First-principles data

With HSE06 on r2SCAN geometries, we obtain for cubic BN (F-43m) doped with Ge on 6.25% of the B sites (5.3×10²¹ cm⁻³) (without spin-orbit coupling, periodic arrangement of neutral dopant atoms, undoped bulk r2SCAN cell dimensions) (remark: not checked against measurements; the Fermi level is uncertain) a Fermi level above the conduction band edge of 1.234 eV.
Calculations on splitting of chemisorbed AlFI into adsorbed AlI and a fluorine adatom on Al-terminated NiAl(100) with optB88-vdW//rev-vdW-DF2 (remark: the same calculation in rev-vdW-DF2 missed its lab check) yield an activation barrier from the adsorbed reactant of 0.27 eV.
With RPBE//rev-vdW-DF2, we obtain for the reaction Rh(EtCp)(chd)* → Rh(cyclo[C(CHCH3)CHCHCHCH])(chd)* + H* on Rh(111) precovered with 1.3 (EtCp) per nm² (1.57 nm² cell, chd: 1,3-cyclohexadiene) an energy of the transition state less that on the clean surface, both relative to the gas of 0.59 eV.
With r2SCAN+rVV10, we obtain for a loss peak (mostly the O-H stretch of OH bonded to Hf and Si) in the infrared difference spectrum (after less before, reacting groups only, field normal to the surface, 20 cm-1 line width) of the step Hf-O-H* + ZnEt2 → Hf-O-ZnEt* + C2H6 (earlier: HfCl4 binds at O-H and loses Cl as HCl, then H2O replaces the grafted group's Cl with OH, releasing HCl (three times)) on α-cristobalite SiO2(101) with 4.9 single silanols per nm² (1.6 nm² cell) (remark: such values missed their lab check in r2SCAN+rVV10; the product may have lower forms) a harmonic wavenumber of 3693 cm-1.
With DD-r2SCAN, we obtain for a nearest-neighbor Sb_{Si}–C_{Si} pair in diamond cubic silicon (total magnetization (μB): 0 for q = +1, 1 for q = 0) (remark: the pair isn't bound at some charges; from an extrapolated curve; such values missed their lab check) a relaxation energy (charge 0, from the geometry of charge +1) of 0.22 eV and a Huang Rhys factor (charge 0, from the geometry of charge +1) of 11.
With PBEsol on HSE06 geometries, we obtain for a nearest-neighbor Cl_{O}–C_{O} pair in β-gallium oxide (charge 0, spin 1/2, on the O site with 3 Ga at a mean 1.91 Å and the O site with 4 Ga at a mean 2.01 Å, about Cs symmetry, nucleus: Ga with 5 O at 1.91 to 2.09 Å and 1 C at 2.19 Å, 2.19 Å from the atom with the most spin) (remark: this charge is never the stable one) a quadrupole coupling eQVzz/h of ⁶⁹Ga of 11.0 MHz and a net spin on the atom (in its Voronoi cell) of 0.081 electrons.
Calculations on an O atom (bonded to 1 In and 2 Ga; 3.45 Å from the defect) at interstitial H (charge +1; as a hydroxyl; nearest metals Ga at 2.4 Å, Ga at 2.4 Å, Ga at 2.7 Å, In at 3.1 Å and Ga at 3.1 Å) in amorphous InGaZnO_x (In/Ga/Zn molar ratio 1/4/1) with r2SCAN meta-GGA (remark: such values missed their lab check; a learned potential made the glass) yield a quadrupole coupling C_Q of ¹⁷O of 5.47 MHz and a field-gradient asymmetry η of 0.31.
With RPBE on r2SCAN geometries, we obtain for Zr on Si's site in Mo3Si [Pm-3n] (remark: not checked against measurements) a solution energy (against bulk Zr and bulk Si) of 2.48 eV.
With HSE06 on r2SCAN geometries, we obtain for an O atom (bonded to 1 In, 1 Ga and 2 Zn; 2.64 Å from the defect) at an O vacancy holding one H (charge -1; as H on metal; the missing O was bonded to 2 In and 1 Ga; nearest metals In at 1.9 Å, Ga at 1.9 Å, In at 2.4 Å, Zn at 2.6 Å and Zn at 3.3 Å) in amorphous InGaZnO_x (In/Ga/Zn molar ratio 2/1/3) (remark: such values missed their lab check; a learned potential made the glass; it may ionize in a larger cell; metals trap two of the electrons, and in HSE06 such forms are almost never as stable as charge +1; the sign means little, as η is near 1) a quadrupole coupling C_Q of ¹⁷O of -3.89 MHz.
Calculations on a Cl atom (in Cl3Si; bonded to Si, and to Ti of the surface; one of 4 alike) of the adsorbed product of the step Si2Cl6 → SiCl3* + SiCl3* (SiCl3 = trichlorosilyl) on bare TiN(100) (coverage 0.86 per nm²) with RPBE ΔSCF on r2SCAN+rVV10 geometries (remark: its lab check passed, but had no case like this; the product may have lower forms) yield a core-level Cl 2p3/2 binding energy (from the Fermi level, calibrated to one measured line) of 199.80 eV.
Calculations on the gas-phase abstraction Ru(cod)(CO)3 + OH → Ru(cyclo[CH2CH2CHCHCH2CHCHCH])(CO)3 + H2O (cod: 1,5-cyclooctadiene) with ωB97M-V//ωB97X-D3(BJ) (remark: this method missed its lab check on activation energies) yield an activation enthalpy at 298 K (from separated reactants, doublet path) of -24.5 kJ/mol.
Calculations on the reaction Al(CH₃)₂ClI* → Al(CH₃)ClI* + CH₃* on Al/Cu-terminated θ-CuAl₂(101) with harmonic transition-state theory on RPBE//rev-vdW-DF2 (remark: an earlier saddle may be higher) yield a log10 of the forward rate constant in s⁻¹ (200 °C) of 5.6, a log10 of the forward rate constant in s⁻¹ (300 °C) of 6.9, a log10 of the forward rate constant in s⁻¹ (400 °C) of 7.8 and a log10 of the backward rate constant in s⁻¹ (300 °C, per site at unit coverages) of 4.5.
With RPBE//r2SCAN+rVV10, we obtain for the removal of one surface atom as H2O(g) on amorphous Si₂N₂O surface carrying 1.7 NH₂, 3.4 OH and 3.4 NH per nm², with 5.1 HCl per nm² adsorbed (1.18 nm^2 surface supercell) (remark: not checked against measurements; a rebuilt layer, which a real surface needn't reach; an upper bound; one patch of a glass that a learned potential made; the starting surface has a lower form) a removal energy (at the easiest site found, with any ligands taken from the surface) of 1.57 eV.
Calculations on an ordered monolayer of the amine C6H7N (R-NH2 → RNH2*, R = phenyl) on bare Pd(111) with optB88-vdW on rev-vdW-DF2 geometries (remark: not checked against measurements; r2SCAN+rVV10's magnetism here may be an artefact; a small difference, which magnifies errors; at one density or more, not every molecule is bonded to the surface) yield a reaction energy per added molecule (on going from 3.81 to 4.36 per nm², negative if favourable) of -0.8 eV.
With HISS, we obtain for Os_{Al} in wurtzite aluminum nitride (total magnetization (μB): 0 for q = +1, 1 for q = 0) (remark: this method missed its lab check) a transition level above valence band (+1/0) of 3.58 eV and a transition level below conduction band (+1/0) of 3.03 eV.
Calculations on the band of the W-O stretch of O bonded to Ru and W (one mode per cell) at the reacting site after the step WF6 → WF5* + F* on Ru(0001), with a quarter layer of O in hcp hollows (2×2) (1.0 nm² cell) with rev-vdW-DF2 (remark: the product may have lower forms) yield a mean length of the stretching bonds of 1.782 Å.
Calculations on the first transition state for Sc–O bond cleavage in Sc(OH)F(H₂O)-OSc(OH)₂(H₂O) (Sc₂O₃ cluster model) by HF in water (3 further explicit waters, etchant at 1 mol/L, a path on which the metal first binds the new group; at this point: Sc-F forms) with B3LYP-D4/C-PCM yield a magnitude of the imaginary frequency of 113 cm-1 and an angle between the forming bond and the bond to the leaving group of 77 degrees.
With r2SCAN meta-GGA, we obtain for a nearest-neighbor Zn_{Ga}–Sn_{Ga} pair in IGZO [P2/m] (ordered cation arrangement, net magnetization 1 μB (q = +1), 0 μB (q = 0)) (remark: one charge would lose its carrier to a band; depends on the cell's size; such energies were too low in their lab check) a vertical emission energy if radiative (electron capture at charge +1) of 1.56 eV and a vertical photoionization energy (hole release from charge +1) of 0.23 eV.
Calculations on an O atom (bonded to 3 Ga and 1 Zn; 2.73 Å from the defect) at interstitial H (charge -1; as H on metal; nearest metals Ga at 1.6 Å, Zn at 2.0 Å, Ga at 3.1 Å, Zn at 3.1 Å and Zn at 3.2 Å) in amorphous gallium-zinc oxide (5:1 Ga:Zn) with r2SCAN meta-GGA (remark: not checked against measurements; a learned potential made the glass; usually not the lowest form at this charge; includes a lasting rearrangement of the glass; without the cell's charged background, about 0.2 eV higher per unit of positive charge; with the core hole its sign may differ) yield an initial-state O 1s binding-energy shift (relative to its element's mean in the defect-free film) of -0.13 eV and an initial-state O 1s binding-energy shift (relative to the same atom without the defect) of -0.19 eV.
Calculations on germanium diffusion by exchange with a vacancy in titanium monosilicide [Pnma] (on the Si site, paired with a V_Si, axes b < c < a) with optB86b-vdW on r2SCAN geometries (remark: not checked against measurements) yield a solute-vacancy binding energy (positive if they attract) of 0.23 eV.
With rev-vdW-DF2, we obtain for the band of the S-H stretch of hydrogen-bonded SH2 bonded to Zn (the higher in wavenumber of 2 such; one mode per cell) at the reacting site before the step S-H* + MoO2Cl2 → S-MoO2Cl* + HCl on zinc-blende ZnS(110), with one H2S for each top Zn, a third of them split into SH and H (1.2 nm² cell) (remark: not checked against measurements) an infrared intensity (per cell, field normal to the surface) of 36 km/mol.
With r2SCAN+rVV10//rev-vdW-DF2, we obtain for solid Cu(C14H28N3OS)2 (C14H28N3OS has SMILES CC(C)N(C(=O)N=C([S-])N(C(C)C)C(C)C)C(C)C) (crystal of discrete molecules packed in P1̄, 1 f.u. in the primitive cell) (remark: the same calculation in rev-vdW-DF2 missed its lab check on differences between like compounds; melting and decomposition are ignored; a very soft mode may overstate the entropy and pressure) a log10 of the vapor pressure in Pa (25 °C) of -15.8, a log10 of the vapor pressure in Pa (225 °C) of -0.8, a log10 of the vapor pressure in Pa (275 °C) of 1.2, a log10 of the vapor pressure in Pa (325 °C) of 2.8 and a sublimation temperature at a vapor pressure of 1 Torr of 576 K.
Calculations on polar orthorhombic (Pca21) ZrO2 with Ca on 6.25% of the cation sites and compensating vacancies on 3.12% of the O sites (clamped to the polar phase's (001) plane at 0% biaxial strain, in its own lowest orientation, one quasi-random Zr30Ca2O62 cell) with r2SCAN meta-GGA (remark: not checked against measurements; the best-oriented polar phase is strongly distorted) yield a shortest edge of the pseudocubic cell of 5.101 Å, a middle edge of the pseudocubic cell of 5.147 Å and a longest edge of the pseudocubic cell of 5.239 Å.
With all-electron r2SCAN ΔSCF on r2SCAN+rVV10 geometries, we obtain for a C atom (bonded to H and N) of gaseous hydrogen cyanide (HCN) (one molecule in free space) a core-level C 1s binding-energy shift (relative to C bonded to 4 H in gaseous CH4) of 2.69 eV.
Calculations on a Pca2_1 ZrO₂ (010) slab in vacuum (6 cation layers) (2 Y_Zr (2nd cation layer) + 1 V_O per 2×1 cell, cell area 54 Å², clean slab, polar axis ∥ [001]) with r2SCAN+rVV10 (remark: not checked against measurements; the doped film is only metastable) yield a mean change on doping in the bond vectors of cation layer 1 (counted from the face near the dopants) of 0.27 Å, a mean change on doping in the bond vectors of cation layer 2 (counted from the face near the dopants) of 0.60 Å, a mean change on doping in the bond vectors of cation layer 3 (counted from the face near the dopants) of 0.40 Å, a mean change on doping in the bond vectors of cation layer 4 (counted from the face near the dopants) of 0.11 Å, a mean change on doping in the bond vectors of cation layer 5 (counted from the face near the dopants) of 0.04 Å and a mean change on doping in the bond vectors of cation layer 6 (counted from the face near the dopants) of 0.02 Å.
With r2SCAN meta-GGA, we obtain for Ni on Mg's site in MgO [Fm-3m] (charge +2) (remark: such values missed their lab check, which had only other elements; the frozen core may make Mg's shifts 10 to 20% too large) an initial-state Mg 2p binding-energy shift from the perfect crystal (mean over 9 atoms 3.0 Å from the defect's centre) of 0.75 eV and an initial-state Mg 2p binding-energy shift from the perfect crystal (mean over 2 atoms 4.3 Å from the defect's centre) of 0.82 eV.
With r2SCAN meta-GGA, we obtain for polar Pca2₁ HfO₂ containing Ca on 6.25% of cation sites together with compensating O-site vacancies on 3.12% of O sites (ε = 0% (biaxial), (111) film, Hf₃₀Ca₂O₆₂ SQS supercell, uniform P reversal along the tetragonal-mediated path) (remark: the same calculation in r2SCAN+rVV10 missed its lab check; the tetragonal structure is distorted; real films switch at far lower fields) an intrinsic coercive field from the path's steepest slope (forward) of 16.3 MV/cm and an intrinsic coercive field from the path's steepest slope (backward) of 10.2 MV/cm.
With r2SCAN ΔSCF, we obtain for Al on Hf's site next to Ta on Hf's site in HfZrO4 [Pc] (polar orthorhombic phase, Hf and Zr in alternate (001) planes, charge 0, atom: O with 1 Al at 2.04 Å, 2 Zr at 2.16 to 2.40 Å and 1 Ta at 2.23 Å, 2.0 Å from the defect) (remark: such values missed their lab check) a core-level O 1s binding-energy shift (relative to the same site in the perfect crystal) of -0.23 eV, a core-level O 1s binding-energy shift (relative to the mean over O's sites in the perfect crystal) of -0.01 eV, an initial-state part of the O 1s shift (relative to the same site in the perfect crystal) of -0.10 eV and a final-state (screening) part of the O 1s shift (relative to the same site in the perfect crystal) of -0.13 eV.
With transition-state theory with Eckart tunneling on PW6B95-D3(BJ)//ωB97X-D3(BJ), we obtain for the exchange reaction SiH(CH₃)₃(g) + SiCl(CH₃)₃(g) → SiHCl(CH₃)₂(g) + Si(CH₃)₄(g) (remark: not checked against measurements) a log10 of the rate constant in cm³ molecule⁻¹ s⁻¹ (100 °C, high-pressure limit) of -46.4, a log10 of the rate constant in cm³ molecule⁻¹ s⁻¹ (200 °C, high-pressure limit) of -39.9, a log10 of the rate constant in cm³ molecule⁻¹ s⁻¹ (300 °C, high-pressure limit) of -35.6 and a log10 of the rate constant in cm³ molecule⁻¹ s⁻¹ (400 °C, high-pressure limit) of -32.5.
Calculations on the reaction Si-C + HBr → Si-Br + H-C of one molecule with one Si-C bond in amorphous silicon oxycarbide with 9% C and no H (modelled as Si42C10O64) (at one 1.88 Å bond picked for a low transition state, with the attacked Si bonded to 2 O and 2 C, and the leaving C to 4 Si at angles of 87°, 109° and 139° to the bond) with PBE0-D3(BJ) on r2SCAN+rVV10 geometries (remark: the same calculation in r2SCAN+rVV10 missed its lab check on reaction energies; the glass is a bond-switching model) yield a reaction energy (from the free gas and the empty glass, negative if favourable) of 0.98 eV.
With r2SCAN meta-GGA, we obtain for an O atom (bonded to 1 Ga and 2 Zn; to 1 In, 1 Ga and 2 Zn without the defect; 3.09 Å from the defect) at an O vacancy holding two H (charge +2; as one H on metal and a hydroxyl; the missing O was bonded to 3 In and 1 Zn; nearest metals Zn at 1.9 Å, In at 2.1 Å, In at 2.2 Å, Ga at 3.7 Å and In at 3.8 Å) in amorphous InGaZnO_x (In/Ga/Zn molar ratio 2/1/2) (remark: such values missed their lab check; a learned potential made the glass; the sign means little, as η is near 1) a quadrupole coupling C_Q of ¹⁷O of -2.28 MHz and a field-gradient asymmetry η of 0.91.
Calculations on the B primary knock-on atom (PKA) in boron nitride (hexagonal BN structure, bonded to 3 N, 192-atom cell at 0 K, at r2SCAN+rVV10's lattice, kicked about 3° off [-1010], 3° from pointing at a bonded neighbour, on a line that passes 0.1 Å from the N atom 1.4 Å ahead, one trajectory after a recoil of 39.1 eV) with r2SCAN molecular dynamics yield a distance of the struck atom from its site (at 23.23 fs) of 0.60 Å, a distance of the struck atom from its site (at 35.59 fs) of 0.69 Å, a distance of the struck atom from its site (at 52.07 fs) of 0.34 Å, a distance of the struck atom from its site (at 76.81 fs) of 0.55 Å, a distance of the struck atom from its site (at 116.11 fs) of 0.26 Å and a distance of the struck atom from its site (at 171.15 fs) of 0.43 Å.